Formula  Space group  Case  Functional  Remark  Result
Ba2CaB2N4  No. 12  (110) surface plane  r2SCAN+rVV10  may be polar  surface formation energy 1.54 J/m2
Ni3Ga3Ge2  No. 160  (0001) surface plane, spin-paired calculation  r2SCAN  -  surface formation energy 0.99 J/m2
Mn2FeN3  No. 139  (001) surface plane  r2SCAN  -  adsorption energy of intact H2O (r²SCAN) -0.40 eV
Os2Ga5Si  No. 35  -  r2SCAN  -  D_calc 9.00 g cm⁻³; energy relative to the most stable decomposition products 70 meV per atom; E_coh 4.63 eV atom⁻¹; DOS at EF 0.05 per eV per atom
Hf2GeSi  No. 51  -  r2SCAN  -  D_calc 10.88 g cm⁻³; energy relative to the most stable decomposition products 19 meV per atom; E_coh 6.08 eV atom⁻¹; DOS at EF 0.24 per eV per atom
Hf3Mo6C8  No. 162  -  r2SCAN  -  atomic volume 11.5 Å³/atom
Pt3In2  No. 62  -  r2SCAN  -  incompressibility 161 GPa
WOS  No. 160  (0001) surface plane  r2SCAN+D4  may be polar  surface formation energy 0.29 J/m2
YbSnCl4  No. 10  -  r2SCAN  -  atomic volume 30.1 Å³/atom
ZrWMo  Imma  (103) surface  PBEsol  -  surface formation energy 3.01 J/m2
Na2Si6O13  C2/c  -  r2SCAN  -  modulus of rigidity 36 GPa; E-modulus 86 GPa
Ca2NiO3Br  No. 129  -  r2SCAN+rVV10  -  exfoliation energy (E_exf) 18.1 meV/Å²
Mg3Hf4Co4Cu3Sb7  No. 146  -  r2SCAN  -  atomic volume 18.8 Å³/atom
K2Zr6O4N5  No. 12  -  r2SCAN  -  formation enthalpy -2.27 eV atom⁻¹
Cs8Mg32Sb3As21  No. 99  -  r2SCAN  -  formation enthalpy -0.80 eV atom⁻¹
Ca7YCu6O12Cl4  Amm2  -  r2SCAN+rVV10  -  area-weighted mean surface energy from the Wulff construction 0.57 J/m2; surface area fraction of the dominant form on the equilibrium crystal shape 68 %; flatness of the Wulff construction 4.26; elongation ratio of the Wulff shape 1.01; sphericity of the Wulff shape 0.66; formation energy ΔEf for a 5 nm crystallite -2.200 eV atom⁻¹